| Compound | Functional | Shortest bond from adsorbate C to surface Mo [Å] | Shortest bond from adsorbate O to surface Mo [Å] | C-C bond length within the adsorbate [Å] | C-H bond length within the adsorbate [Å] | C-O bond length within the adsorbate [Å] |
|---|---|---|---|---|---|---|
| CCHO/Mo(321) adsorption system | rev-vdW-DF2 | 2.10 | 2.09 | 1.43 | 1.10 | 1.42 |